According to r²SCAN+rVV10//rev-vdW-DF2, SiCl3OC(CH3)(CHC(CH3)(O)) adsorbed on Sc/Si-terminated ScSi(010) (axes c < a < b) (remark: the same calculation in rev-vdW-DF2 missed its lab check on binding energies; a lower, chelated state may have been missed) has a harmonic Gibbs free energy of adsorption at 10 Pa and 200 °C of -2.06 eV, a harmonic Gibbs free energy of adsorption at 10 Pa and 300 °C of -1.76 eV and a harmonic Gibbs free energy of adsorption at 10 Pa and 400 °C of -1.46 eV.

At the r²SCAN+rVV10 level, planar-constrained hexagonal h-Zn0.67Mg0.33O doped with Sc on 12.5% of cation sites and charge-balanced by 6.25% cation vacancies (stress-free, one quasi-random Zn23Mg16Sc6O48 cell) shows an effective CN of O of 4.4 and a mean bond length around O of 2.032 Å.

According to r²SCAN ΔSCF on r²SCAN+rVV10 geometries, a C atom (bonded to N and 4 Ti of the surface) of reacted CF (split into C (on N and Ti) and F (on Ti)) on pristine TiN (100) facet (coverage 0.86 per nm²) (remark: its lab check passed, but had no case like this; other products may be lower) has a C 1s core-level binding energy relative to EF (calibrated against one experimental peak) of 283.26 eV.

According to LAK on r²SCAN geometries, an O atom (bonded to 2 In and 1 Zn; 3.92 Å from the defect) at an O vacancy with one H 2.9 Å away (charge -1; as H on metal; the missing O was bonded to 2 In, 1 Ga and 1 Zn; the metals nearest to the vacant site are Ga at 1.6 Å, In at 1.9 Å, Zn at 2.3 Å, In at 2.3 Å and Zn at 3.0 Å) in a-In–Ga–Zn–O with cation ratio In:Ga:Zn = 2:1:1 (remark: such values missed their lab check; a learned potential made the glass; it may ionize in a larger cell; metals trap two of the electrons, and in HSE06 such forms are almost never as stable as charge +1) has a ¹⁷O quadrupolar coupling constant C_Q of 4.95 MHz.